DFT results

At the derived from a search for surface states (r²SCAN) level, defect chalcopyrite HgAl2S4 shows a fraction of the slab functional's band gap retained at the surface of 68 %.